Simulation summary

We ran PBEsol ΔSCF on r2SCAN+rVV10 geometries on a surface Hf atom (bonded to 6 O, and to N of the adsorbate; 1.8 Å below the adsorbate-free surface's top heavy atom) beside intact adsorbed SiH3(NMe2) on OH-terminated m-HfO2(-111) (terminal OH: 2.3 nm⁻², bridging OH: 2.3 nm⁻²) (surface concentration Γ = 0.76 nm⁻²) (remark: its lab check passed, but had no case like this; its calibration, in a metal, may not carry over; less sure for a transition metal in a compound) and found that its binding energy E_b of the hafnium 4f7/2 level with respect to the vacuum level of the surface without adsorbates (calibrated to one measured line) is 21.07 eV.